Simulation summary

compound	space group	system	theory	remark	result	measured
Sc2Te3 (scandium sesquitelluride)	R-3c, No. 167	-	r2SCAN meta-GGA	doubtful	effective mass of electrons 0.75 m₀	-
Ba2Ca2Sb2O	I4/mmm, No. 139	-	DFT (PBEsol)	-	volume 29.4 Å^3/atom	-
In2AlGaS2Te2	Pm, No. 6	-	DFT (PBEsol)	-	static relative permittivity 23.6	-
Ga3BP3Sb	P3m1	-	PET-OMAD-S (machine-learned potential)	-	min. optical phonon freq. at Γ (imag. as negative) 38.87 cm⁻¹	-
Mg4CdTe5	I-4m2, No. 119	-	PET-OMAD-S (machine-learned potential)	-	G_VRH 10.06 GPa; Hill-averaged Young's modulus 27.79 GPa; C11 56.44 GPa; C12 26.96 GPa; C13 35.30 GPa; C33 45.27 GPa	-
TlLiCa3O4	Cm, No. 8	-	r²SCAN+D4	-	effective mass of electrons 0.99 m₀	-
Cd2Nb2S7	C2/m, No. 12	-	r2SCAN meta-GGA	-	effective mass of electrons 0.44 m₀	-
Mg4Pd2SnGe	P-6m2, No. 187	-	HSE12	-	computed bandgap energy 0.00 eV	-
W3Ge4Si2	C222, No. 21	-	r2SCAN meta-GGA	-	DOS within ~0.2 eV of EF 0.160 states/eV per atom	-
SiGe	Pmma	at 2 GPa	Tersoff (force field)	-	volume 20.8 Å^3/atom	-
ZrPtGe	F-43m, No. 216	(001) plane strained biaxially by -4.5%, remaining dimensions unchanged	DFT (PBEsol)	-	strain energy per atom 98.79 meV per atom; ⟨σ∥⟩ (tension positive) -19.88 GPa	-
HgTl2PbBr4	C2/m, No. 12	(010) plane strained biaxially by -2.25%, remaining dimensions unchanged	HSE06 hybrid DFT	-	computed direct gap Eg,dir 2.774 eV	-
MnMoN2	P63/mmc	-	optB88-vdW+SOC	not the ground state	computed bandgap energy 0.00 eV	-
KRb3Ag4Se4	I4mm, No. 107	+5.4% [001]/[110] shear strain	DFT (PBEsol)	-	strain energy per atom 2.555 meV per atom; shearing stress (τ) 0.567 GPa	-
Rh2NiAl	P4/mmm, No. 123	-	MACE-MPA-0 (machine-learned potential)	-	bulk modulus B0 203 GPa	-
Mg3ZnO4	Cmmm	-2% biaxial strain in the (001) plane	GW (G0W0@HSE06)	-	computed bandgap energy 6.75 eV	-
KN3 (potassium azide)	R-3m, No. 166	-	DFT (PBEsol)	-	static relative permittivity 4.5	KN3 (I4/mcm): static permittivity = 6.9
CdZn3O4	Pmm2, No. 25	-	PET-OMat-S+D3(BJ) (machine-learned potential)	-	bulk modulus B0 124 GPa	-
half-Heusler YPdSb	F-43m, No. 216	(001) plane strained biaxially by -3.6%, remaining dimensions unchanged	r2SCAN meta-GGA	-	strain energy per atom 47.25 meV per atom; ⟨σ∥⟩ (tension positive) -9.694 GPa	-
hcp indium metal	P6_3/mmc, No. 194	-	HSE06 hybrid DFT	-	DOS within ~0.2 eV of EF 0.422 states/eV per atom; average band velocity magnitude at EF 15.25 10⁵ m/s	-
In2Te	Cmcm, No. 63	biaxial ε∥ = -2%, (100) plane	r2SCAN meta-GGA	without LO-TO splitting	top zone-centre optical mode 114 cm⁻¹	-
GeO (germanium(II) oxide)	P6_3mc, No. 186	-	DFT-LDA	-	volume 14.7 Å^3/atom	-
Sr4PBiO	I4mm, No. 107	-	MACE-MPA-0+D3(BJ) (machine-learned potential)	-	G_VRH 25.37 GPa; Hill-averaged Young's modulus 63.74 GPa; C11 78.19 GPa; C12 34.39 GPa; C13 21.30 GPa; C33 82.56 GPa	-
NbRuNiAl	I-4m2	at 8 GPa	DFT (PBEsol)	-	DOS within ~0.2 eV of EF 0.625 states/eV per atom; average band velocity magnitude at EF 2.380 10⁵ m/s	-